Formula, Case, Method, Remark, net Mo GPC at 400 °C [atoms/nm²]
"thermal ALD of molybdenum on Mo(111) with MoO2I2 as the precursor, followed by O2 and then H2", "doses: 10 Pa for 2 s then 100 Pa for 10 s then 100 Pa for 10 s, with 5 s purges", a mean-field microkinetic model on rev-vdW-DF2 (worse than guessing on published processes), "this model missed its lab check; a real surface may go on oxidising; saturation is unsure, as dense layers rebuild the surface; by-products leave only because the model's crowding weakens their binding; self-limited growth; the precursor alone deposits more if its residues can form a compound", 4.3